Crystal & Symmetry & Case & Theory & Remark & Result \\
\hline
Cs4BaBr6 & R-3c & +3.6% uniaxial strain along [11-20] & DFT (PBEsol) & - & volume 41.7 Å³/atom \\
rhombohedral ordered MgSn$_{0.5}$Ge$_{0.5}$O$_3$ & R3 & [11$\bar{2}$0] axis strained uniaxially by +1% & r²SCAN+rVV10 & doubtful & harmonic mean of the directional hole effective masses 1.898 m_e \\
tetragonal Bi$_3$N$_3$O$_4$Ta$_2$ & I$\bar{4}$m2 & - & r2SCAN meta-GGA & - & formation energy -0.99 eV/atom \\
hexagonal LuAP (LuAlO$_3$) & P6$_3$/mmc & - & PET-OMAD-S (machine-learned potential) & - & volume 11.3 Å³/atom \\